DFT results

BEEF-vdW run on ScFe4Ga [F-43m], neutral Sc vacancy defect, 24-site supercell finished: N(E) within ~0.4 eV of EF = 0.939 states/eV per atom, spin polarization near EF = -31.56 %, M_tot per cell = 31.27 Bohr magnetons, max. atomic spin moment ms = 2.108 Bohr magnetons
r2SCAN-L run on K2TiNbO6 [P4mm], Bi substituting for Ti, 1 in 4 finished: N(E) within ~0.4 eV of EF = 0.414 states/eV per atom, M_tot per cell = 0.000 Bohr magnetons, max. atomic spin moment ms = 0.000 Bohr magnetons